Ti8ON3 (C2/m, #12)
functional: DFT (r2SCAN)
G: 83 GPa
modulus of elasticity in tension: 218 GPa